We ran AFQMC on cohesion (with the RPA's size correction) on antiperovskite Sr3SbN in Pm-3m and found that its AFQMC cohesive energy is 3.592 eV/atom and its fraction of the cohesive energy due to electron correlation is 47 %.